Calculated properties

[crystal optics for second-harmonic generation (r²SCAN's bands, shifted to HSE06's gap)] rhombohedral MgHfO₃ (space group R3c), wavelength: 1550: SHG walk-off angle (best PM direction, 1550 nm fundamental) = 0.6 deg, refractive-index anisotropy at 1550 nm = 0.022, shortest phase-matched second-harmonic wavelength = 589 nm